At the r2SCAN+rVV10 level, Cs3H2I [P-3m1] shows a Cs 5p orbital occupancy per atom of 6.0, an occupied Cs 5p band centre relative to the VBM of -8.19 eV, a H 1s orbital occupancy per atom of 1.6, an occupied H 1s band centre relative to the VBM of -0.33 eV, an I 5p orbital occupancy per atom of 5.7 and an occupied I 5p band centre relative to the VBM of -1.55 eV.
According to r2SCAN, Ni7Ge [P-6m2] has a Ni 3d contribution to N(E_F) in states per eV per Ni atom of 1.39, a Ge 4s contribution to N(E_F) in states per eV per Ge atom of 0.048 and a Ge 4p contribution to N(E_F) in states per eV per Ge atom of 0.26.
At the r2SCAN level, Co3Se2S2 [C2/m] shows an EFG V_zz (Se) of -4.46 ×10²¹ V/m², a (V_xx − V_yy)/V_zz at the Se site of 0.70, an EFG V_zz (S) of 1.81 ×10²¹ V/m², a (V_xx − V_yy)/V_zz at the S site of 0.12, an unsigned quadrupole coupling constant (QCC) of S of 3.04 MHz and a highest nuclear quadrupole resonance frequency of sulfur of 1.52 MHz.
According to r2SCAN shifted to the HSE06 gap, Sr2La2MgTi3O12 [P21/c] has a photon energy at which the direct absorption coefficient reaches 1 μm⁻¹ of 3.83 eV, a theoretical E_onset − E_g of 0.54 eV, a photon energy at which the direct absorption coefficient reaches 10 μm⁻¹ of 4.35 eV, an α_direct at λ = 589 nm of 0.00 per μm and an ideal solar cell efficiency η (thickness L = 0.5 μm, direct absorption) of 0.3 %.
At the r2SCAN level, InAu6Pd [Amm2] shows an interband contribution to ε_2 at 0.5 eV of 49, an interband contribution to ε_2 at 0.75 eV of 45, an interband contribution to ε_2 at 1 eV of 33, an interband contribution to ε_2 at 1.25 eV of 27, an interband contribution to ε_2 at 1.5 eV of 17 and an interband contribution to ε_2 at 2 eV of 11.
According to r2SCAN, Np-237 Moessbauer spectrometry of NpRa4N5 [I4] has a neptunium isomer shift referenced to NpAl2 of -61 mm/s.
At the r2SCAN+rVV10 level, C14H11ClN2O4S [P21] shows an electron effective mass along a of 1.8 m_0 and a b-axis electron effective mass of 2.2 m_0.
According to r2SCAN, RuNi2Sc3 [P4/mmm] has a theoretical E_g of 0.00 eV.
At the r2SCAN level, Ga2ZnAg8 [C2/m] shows a CIE L* of 90, an a* of -1, a b* coordinate in CIELAB colour space of 4 and a C* value in CIELAB color space of 4.
According to r2SCAN+rVV10, ThCeLi2Te4 [P2/m] has a net magnetic moment μ of 0.00 μB/atom.
At the r2SCAN+rVV10 level, Sr3IBr5 [Cmmm] shows an I 5p orbital occupancy per atom of 5.8, an occupied I 5p band centre relative to the VBM of -0.66 eV, a Br 4p orbital occupancy per atom of 5.8 and an occupied Br 4p band centre relative to the VBM of -1.51 eV.
According to r2SCAN, Ag2CaP2 [I4/mmm] has a Ca 3d contribution to N(E_F) in states per eV per Ca atom of 0.36, an Ag 4d contribution to N(E_F) in states per eV per Ag atom of 0.062 and a P 3p contribution to N(E_F) in states per eV per P atom of 0.40.
At the r2SCAN level, Ru6Zr5Hf [Immm] shows an elastic constant C44 of 71.7 GPa, an elastic constant C55 of 131 GPa and an elastic constant C66 of 71.9 GPa.
At the r2SCAN level, Nb2Ni2In [P42/mnm] shows an average QTAIM atomic volume of Nb of 14.7 Å^3, an average QTAIM atomic volume of Ni of 14.2 Å^3 and an average QTAIM atomic volume of In of 18.7 Å^3.
At the r2SCAN level, BaMgAg4Zn2 [R-3m] shows a maximum ρλ over the transport axes of 24.0 ×10⁻¹⁶ Ω m².
At the r2SCAN level, OsLuB4 [Pbam] shows an interband ε_2 averaged over 800–2500 nm of 21.